Calculated properties

ferroelectric LiNbO3 (R3c), interstitial Cl, in the growth that favours it most, with chemical potentials relative to the elements of -1.2 eV for Cl by r²SCAN with HSE06 band edges (remark: a lower state may be missing; not checked against measurements) => formation energy with Fermi level at valence band top (charge +2) 0.55 eV, formation energy with Fermi level at valence band top (charge 0) 5.68 eV, formation energy with Fermi level at valence band top (charge -1) 7.93 eV
As2Se3 (diarsenic triselenide) (C2/m, monoclinic), N_i, at the chemical-potential limit giving the lowest formation energy, Δμ(N) = -1.03 eV (elemental reference) by r²SCAN+rVV10 with HSE06 band edges (remark: a lower state may be missing; not checked against measurements) => formation energy with Fermi level at valence band top (charge +3) 3.01 eV, formation energy with Fermi level at valence band top (charge +2) 3.36 eV, formation energy with Fermi level at valence band top (charge 0) 3.27 eV, formation energy with Fermi level at valence band top (charge -1) 3.38 eV, formation energy with Fermi level at valence band top (charge -3) 5.55 eV, formation energy with Fermi level in mid gap 2.85 eV
HfZrO4 (hafnium zirconate) (P-1, triclinic), Gd_Hf, alloy with ordered site occupancies, growth conditions best suited to forming the defect, μ_Gd − μ_Gd(elemental) = -7.92 eV, μ_Hf − μ_Hf(elemental) = -9.21 eV by r²SCAN with HSE06 band edges (remark: the guest's 4f shell is frozen; not checked against measurements) => formation energy with Fermi level at valence band top (charge -1) 2.83 eV, formation energy with Fermi level in mid gap 0.14 eV
GeSi3 (P-4m2), Re on Ge's site, an ordered alloy, in the growth that favours it most, with chemical potentials relative to the elements of -1.16 eV for Re and 0 eV for Ge by r²SCAN with HSE06 band edges (remark: the defect may not keep this charge in a larger cell; not checked against measurements) => formation energy with Fermi level at valence band top (charge -2) 5.93 eV
hexagonal germanium(IV) oxide, Mo_i, at the chemical-potential limit giving the lowest formation energy, Δμ(Mo) = -1.06 eV (elemental reference) by r²SCAN with HSE06 band edges (remark: a lower state may be missing; an unsure finite-size correction; not checked against measurements) => formation energy with Fermi level at valence band top (charge +6) -8.81 eV, formation energy with Fermi level at valence band top (charge +5) -8.15 eV, formation energy with Fermi level at valence band top (charge +4) -6.97 eV, formation energy with Fermi level at valence band top (charge +3) -5.43 eV, formation energy with Fermi level at valence band top (charge +2) -2.48 eV, formation energy with Fermi level in mid gap 2.79 eV
Pb2ZrTiO6 (lead zirconate titanate 50/50) (R3m, rhombohedral), P_i, at the chemical-potential limit giving the lowest formation energy, Δμ(P) = -3.52 eV (elemental reference) by r²SCAN with HSE06 band edges (remark: a lower state may be missing; an unsure finite-size correction; not checked against measurements) => formation energy with Fermi level at valence band top (charge +5) -5.33 eV, formation energy with Fermi level in mid gap 4.36 eV
MgO (magnesium monoxide), Re_Mg, under the most favourable growth conditions for the dopant, Δμ_Re = 0 eV and Δμ_Mg = -3.48 eV relative to the elemental phases by r²SCAN with HSE06 band edges (remark: the defect may not keep this charge in a larger cell; an unsure finite-size correction; not checked against measurements) => formation energy with Fermi level at valence band top (charge +5) -5.28 eV
zincblende GeSi, As_Ge, under the most favourable growth conditions for the dopant, Δμ_As = -0.24 eV and Δμ_Ge = 0 eV relative to the elemental phases by r²SCAN with HSE06 band edges (remark: not converged with the cell's size; not checked against measurements) => formation energy with Fermi level at valence band top (charge 0) 1.10 eV
zincblende carborundum, B_C, under the most favourable growth conditions for the dopant, Δμ_B = -0.06 eV and Δμ_C = -0.59 eV relative to the elemental phases by r²SCAN with HSE06 band edges (remark: not checked against measurements) => formation energy with Fermi level at valence band top (charge 0) 2.19 eV, formation energy with Fermi level at valence band top (charge -1) 2.98 eV, formation energy with Fermi level in mid gap 1.87 eV
2H-moly disulfide, Pt_i, at the chemical-potential limit giving the lowest formation energy, Δμ(Pt) = -0.09 eV (elemental reference) by r²SCAN+rVV10 with HSE06 band edges (remark: a lower state may be missing; the defect may not keep this charge in a larger cell; not checked against measurements) => formation energy with Fermi level at valence band top (charge +2) 2.24 eV, formation energy with Fermi level at valence band top (charge +1) 1.99 eV
hexagonal cadmium(II) selenide, Na_i, at the chemical-potential limit giving the lowest formation energy, Δμ(Na) = -1.27 eV (elemental reference) by r²SCAN+rVV10 with HSE06 band edges (remark: a lower state may be missing; not checked against measurements) => formation energy with Fermi level at valence band top (charge +1) -1.06 eV, formation energy with Fermi level in mid gap -0.27 eV
ferroelectric LiTaO3 (R3c), Sb on Ta's site, in the growth that favours it most, with chemical potentials relative to the elements of -3.04 eV for Sb and -8.51 eV for Ta by r²SCAN with HSE06 band edges + a polaron self-interaction correction (remark: not checked against measurements) => formation energy with Fermi level at valence band top (charge +1) -0.85 eV
sapphire (aluminum(III) oxide), Ce_Al, at chemical potentials of 0 eV (Ce) and 0 eV (Al) with respect to the elemental reference phases by r²SCAN with HSE06 band edges (remark: not checked against measurements) => formation energy with Fermi level at valence band top (charge +1) -1.08 eV, formation energy with Fermi level at valence band top (charge 0) 3.15 eV, formation energy with Fermi level at valence band top (charge -1) 11.62 eV, formation energy with Fermi level in mid gap 2.97 eV
h-BN (P63/mmc), Ru on B's site, in the growth that favours it most, with chemical potentials relative to the elements of 0 eV for Ru and -1.77 eV for B by r²SCAN+rVV10 with HSE06 band edges (remark: not converged with the cell's size; an unsure finite-size correction; not checked against measurements) => formation energy with Fermi level at valence band top (charge +2) 3.77 eV, formation energy with Fermi level at valence band top (charge -3) 19.84 eV
zinc-blende BP (F-43m), interstitial Co, in the growth that favours it most, with chemical potentials relative to the elements of -0.36 eV for Co by r²SCAN with HSE06 band edges (remark: a lower state may be missing; not checked against measurements) => formation energy with Fermi level at valence band top (charge +1) 2.67 eV, formation energy with Fermi level at valence band top (charge 0) 3.65 eV, formation energy with Fermi level at valence band top (charge -1) 5.17 eV, formation energy with Fermi level in mid gap 3.65 eV
MgZnO2 (Pmc21), As on Zn's site, an ordered alloy, in the growth that favours it most, with chemical potentials relative to the elements of 0 eV for As and -0.97 eV for Zn by r²SCAN with HSE06 band edges (remark: the host itself is unstable; the chemical potentials are unsure; not checked against measurements) => formation energy with Fermi level at valence band top (charge +1) -0.67 eV, formation energy with Fermi level in mid gap 1.26 eV
ZnSe (zinc monoselenide), N_i, at the chemical-potential limit giving the lowest formation energy, Δμ(N) = -1.03 eV (elemental reference) by r²SCAN with HSE06 band edges (remark: a lower state may be missing; not checked against measurements) => formation energy with Fermi level at valence band top (charge +1) 4.08 eV, formation energy with Fermi level at valence band top (charge 0) 4.78 eV, formation energy with Fermi level at valence band top (charge -1) 6.62 eV, formation energy with Fermi level at valence band top (charge -2) 9.49 eV, formation energy with Fermi level in mid gap 4.78 eV
cubic BAs (F-43m), F on As's site, in the growth that favours it most, with chemical potentials relative to the elements of -3.92 eV for F and 0 eV for As by r²SCAN with HSE06 band edges (remark: the defect may not keep this charge in a larger cell; not checked against measurements) => formation energy with Fermi level at valence band top (charge -2) 9.17 eV
GaAl7N8 (Cm), Ta on Al's site, an ordered alloy, on the 4b site with 4 N neighbours at a mean 1.89 Å, in the growth that favours it most, with chemical potentials relative to the elements of -1.4 eV for Ta and -1.96 eV for Al by r²SCAN with HSE06 band edges (remark: not checked against measurements) => formation energy with Fermi level at valence band top (charge +2) -3.38 eV, formation energy with Fermi level at valence band top (charge +1) 0.01 eV, formation energy with Fermi level at valence band top (charge 0) 4.10 eV, formation energy with Fermi level at valence band top (charge -1) 9.30 eV, formation energy with Fermi level in mid gap 1.85 eV
monoclinic zirconium(IV) oxide, Ru_Zr, under the most favourable growth conditions for the dopant, Δμ_Ru = 0 eV and Δμ_Zr = -7.65 eV relative to the elemental phases by r²SCAN with HSE06 band edges (remark: not checked against measurements) => formation energy with Fermi level at valence band top (charge -3) 13.03 eV, formation energy with Fermi level in mid gap 1.45 eV
ceria (ceric oxide), La_Ce, under the most favourable growth conditions for the dopant, Δμ_La = -7.53 eV and Δμ_Ce = -8.97 eV relative to the elemental phases by r²SCAN with HSE06 band edges (remark: not checked against measurements) => formation energy with Fermi level at valence band top (charge -1) 2.06 eV, formation energy with Fermi level in mid gap 0.24 eV
AlIn3As4 (P-43m, cubic), W_In, alloy with ordered site occupancies, growth conditions best suited to forming the defect, μ_W − μ_W(elemental) = 0 eV, μ_In − μ_In(elemental) = -0.54 eV by r²SCAN+rVV10 with HSE06 band edges (remark: not checked against measurements) => formation energy with Fermi level at valence band top (charge +2) 1.88 eV, formation energy with Fermi level at valence band top (charge +1) 1.91 eV, formation energy with Fermi level in mid gap 2.43 eV
Al7ScN8 (Cm, monoclinic), Be_Al, ordered alloy structure, 2a position with 4 bonds to N averaging 1.91 Å in the host, growth conditions minimizing the defect formation energy, μ − μ(element) = -1.33 eV for Be and -2.23 eV for Al by r²SCAN with HSE06 band edges + a polaron self-interaction correction (remark: the host itself is unstable; the chemical potentials are unsure; not checked against measurements) => formation energy with Fermi level at valence band top (charge 0) 2.21 eV
zinc-blende AlP (F-43m), interstitial F, in the growth that favours it most, with chemical potentials relative to the elements of -4.67 eV for F by r²SCAN with HSE06 band edges (remark: a lower state may be missing; not checked against measurements) => formation energy with Fermi level at valence band top (charge +1) 1.98 eV, formation energy with Fermi level at valence band top (charge -1) 3.33 eV, formation energy with Fermi level in mid gap 2.18 eV
InP (indium monophosphide), Mg_In, under the most favourable growth conditions for the dopant, Δμ_Mg = -1.23 eV and Δμ_In = -0.52 eV relative to the elemental phases by r²SCAN+rVV10 with HSE06 band edges (remark: not checked against measurements) => formation energy with Fermi level at valence band top (charge -1) 1.25 eV, formation energy with Fermi level in mid gap 0.54 eV
cubic lanthanum sesquioxide (Ia-3, cubic), Si_La, 24d Wyckoff site, 6 O neighbors at an average of 2.45 Å, most favourable growth conditions, Δμ_Si = -0.28 eV and Δμ_La = -1.54 eV relative to the elemental phases by r²SCAN with HSE06 band edges (remark: not checked against measurements) => formation energy with Fermi level at valence band top (charge +1) -1.17 eV, formation energy with Fermi level in mid gap 1.29 eV
tetragonal PbTiO3 (P4mm), Mo on Ti's site, in the growth that favours it most, with chemical potentials relative to the elements of -1.07 eV for Mo and -4.66 eV for Ti by r²SCAN with HSE06 band edges (remark: not checked against measurements) => formation energy with Fermi level at valence band top (charge +2) -3.00 eV, formation energy with Fermi level at valence band top (charge +1) -1.29 eV, formation energy with Fermi level at valence band top (charge 0) 1.10 eV, formation energy with Fermi level in mid gap 0.06 eV
anatase TiO2 (I41/amd), Ir on Ti's site, in the growth that favours it most, with chemical potentials relative to the elements of -0.66 eV for Ir and -7.8 eV for Ti by r²SCAN with HSE06 band edges (remark: not checked against measurements) => formation energy with Fermi level at valence band top (charge +4) -3.84 eV, formation energy with Fermi level at valence band top (charge +3) -3.26 eV, formation energy with Fermi level at valence band top (charge +2) -2.35 eV, formation energy with Fermi level at valence band top (charge +1) -0.62 eV, formation energy with Fermi level at valence band top (charge 0) 1.52 eV, formation energy with Fermi level at valence band top (charge -1) 4.16 eV
Si (elemental silicon), Mg_Si, under the most favourable growth conditions for the dopant, Δμ_Mg = -0.31 eV and Δμ_Si = 0 eV relative to the elemental phases by r²SCAN with HSE06 band edges (remark: not checked against measurements) => formation energy with Fermi level at valence band top (charge -1) 3.65 eV, formation energy with Fermi level at valence band top (charge -2) 4.68 eV
WO3 (tungstia) (P21/c, monoclinic), Mo_W, under the most favourable growth conditions for the dopant, Δμ_Mo = -4.98 eV and Δμ_W = -5.96 eV relative to the elemental phases by r²SCAN with HSE06 band edges (remark: not converged with the cell's size; a lower state may be missing; not checked against measurements) => formation energy with Fermi level at valence band top (charge -2) 5.81 eV
AlN (aluminium nitride), Co_i, chemical potentials referenced to the elemental phases by HSE06 (remark: a lower state may be missing; a hybrid suits this metal reservoir poorly; not checked against measurements) => formation energy with Fermi level at valence band top (charge -1) 10.71 eV
GaAs (gallium monoarsenide), Mo_i, at the chemical-potential limit giving the lowest formation energy, Δμ(Mo) = -0.13 eV (elemental reference) by r²SCAN with HSE06 band edges (remark: a lower state may be missing; the defect may not keep this charge in a larger cell; not checked against measurements) => formation energy with Fermi level at valence band top (charge -1) 6.12 eV